DFT results

amorphous phase of InGaZnO<sub>4</sub> (270 K/ps quench), Ga atom (bonded to 4 O; 3.77 Å from the defect) at an O vacancy (charge 0; the missing O was bonded to 2 In and 1 Ga; nearest metals Ga at 1.7 Å, In at 2.0 Å, In at 2.5 Å, Zn at 2.9 Å and In at 3.0 Å) / LAK on r2SCAN geometries (remark: such values missed their lab check; a learned potential made the glass) / ⁷¹Ga QCC (C_Q): 14.9 MHz